| compound | space group | system | theory | ionisation energy [eV] |
|---|---|---|---|---|
| TiPtSi | F-43m | (110) surface, 10.4 Å film | revPBE | 4.06 |
| GaAlAs2 | P3m1 | (11-20) surface, 6.1 Å film | HSE06@PBE | 5.77 |
| (001)-oriented rock-salt lithium chloride surface | #225 | 7.6 Å slab | PBEsol | 7.01 |
| (11-20)-oriented ordered Cd0.5Hg0.5BeS2 surface | #156 | 3.7 Å slab | PBE+D3(BJ) | 5.98 |
| (001)-oriented magnesium telluride surface | #225 | 9.0 Å slab | r2SCAN | 5.27 |
| diamond (carbon) | - | (111) face, H-passivated thin film, t = 10.3 Å | r2SCAN | 3.65 |
| (010)-oriented TaVO5 surface | #11 | 3.7 Å slab | r2SCAN | 7.18 |
| (11-20)-oriented MnHgSSe surface | #156 | 6.2 Å slab | PBEsol | 4.92 |
| (100)-oriented ordered GaP0.4As0.4Sb0.2 surface | #119 | 4.0 Å slab | PBE | 4.61 |
| (11-20)-oriented ZrMoN2 surface | #187 | 4.5 Å slab | r2SCAN | 3.44 |
| GeSc2Se2Te2 | Imm2 | (100) surface, 8.4 Å film | optB88-vdW | 4.73 |
| (001)-oriented scheelite zirconium germanate surface | - | 10.5 Å slab | PBE | 7.50 |
| (11-20)-oriented ordered Cd0.5Mg0.5S0.5Se0.5 surface | #156 | 6.3 Å slab | HSE06@PBE | 6.79 |
| Sn2AsBr | #31 | ultrathin sheet, layer count 1 | vdW-DF-cx | 5.23 |
| Mg3STe2 | P3m1 | (11-20) surface, 6.5 Å film | r2SCAN | 5.89 |
| (11-20)-oriented α-lithium aluminum oxide surface | - | 7.1 Å slab | PBEsol+D3(BJ) | 5.73 |